At the scalar-relativistic Hartree-Fock level, an isolated system of one neutral argon atom and one neutral gold atom (lowest electronic state found, classical scattering by the repulsive part of the potential, by centre-of-mass energy) (remark: not checked against measurements) shows a momentum-transfer cross section (at 100 eV) of 4.42 Å², a momentum-transfer cross section (at 300 eV) of 2.73 Å², a momentum-transfer cross section (at 1000 eV) of 1.50 Å² and a momentum-transfer cross section (at 3000 eV) of 0.773 Å².
At the r2SCAN+rVV10 level, the reaction HfI4 → HfI3* + I* on bare ruthenium(0001) (1.01 nm² cell) (remark: other bonds change too) shows a Hf-I distance at the transition state (a bond that the reaction breaks) of 3.47 Å, a lower bound on the transition state's imaginary frequency of 42 cm-1 and a zero-point correction to the transition-state energy (relative to the separated reactants) of 0.00 eV.